Calculated properties

formula & space group & case & functional & remark & isotropic ¹⁷⁷Hf hyperfine coupling a [MHz] & axial ¹⁷⁷Hf hyperfine coupling b (A∥ = a + 2b) [MHz] \\
\hline
monoclinic HfO2 & P21/c & Nb on Hf's site next to Si on Hf's site, charge -1, spin 1, about C1 symmetry, nucleus: Hf with 7 O at 2.05 to 2.27 Å, 3.46 Å from the atom with the most spin & DD-PBE0 on HSE06 geometries & hardly checked against measurements for such a metal; the isotropic part lacks core polarization & 5.37 & -0.15 \\
ZrHfO$_4$ & Pc, no. 7 & Al–Y defect pair (Al$_{\mathrm{Zr}}$–Y$_{\mathrm{Zr}}$), polar orthorhombic phase, Hf and Zr in alternate (001) planes, charge -1, spin 1/2, about C1 symmetry, nucleus: Hf with 7 O at 2.03 to 2.30 Å, 2.3 Å from the atom with the most spin & PBEsol on HSE06 geometries & this charge is never the stable one; the isotropic part lacks core polarization & -7.98 & -0.15 \\